Computed values

[r²SCAN] tetragonal Ga9Ge2NiSm2 [P4/nmm]: electron occupation of the 5d subshell per samarium atom = 2.3, mean energy of the filled samarium 5d states measured from the Fermi level = -2.89 eV, electron occupation of the 3d subshell per nickel atom = 8.9, mean energy of the filled nickel 3d states measured from the Fermi level = -2.35 eV, electron occupation of the 4s subshell per gallium atom = 1.1, mean energy of the filled gallium 4s states measured from the Fermi level = -6.70 eV
[r²SCAN] cubic Nb6SnTe [Pm-3]: electron occupation of the 4d subshell per niobium atom = 4.4, mean energy of the filled niobium 4d states measured from the Fermi level = -1.85 eV, electron occupation of the 5s subshell per tin atom = 1.2, mean energy of the filled tin 5s states measured from the Fermi level = -8.43 eV, electron occupation of the 5p subshell per tin atom = 2.8, mean energy of the filled tin 5p states measured from the Fermi level = -3.20 eV
[r²SCAN] monoclinic BiCuY4 [P21/m]: electron occupation of the 4d subshell per yttrium atom = 2.1, mean energy of the filled yttrium 4d states measured from the Fermi level = -1.46 eV, electron occupation of the 3d subshell per copper atom = 9.6, mean energy of the filled copper 3d states measured from the Fermi level = -3.43 eV, electron occupation of the 6s subshell per bismuth atom = 1.6, mean energy of the filled bismuth 6s states measured from the Fermi level = -11.31 eV
[r2SCAN+U] TlLa2NiO6 [P21/c]: electron occupation of the 6s subshell per thallium atom = 0.7, centre of gravity of the occupied Tl 6s states with respect to the top of the valence band = -6.27 eV, electron occupation of the 6p subshell per thallium atom = 0.7, centre of gravity of the occupied Tl 6p states with respect to the top of the valence band = -3.56 eV, electron occupation of the 5d subshell per lanthanum atom = 1.1, centre of gravity of the occupied La 5d states with respect to the top of the valence band = -3.03 eV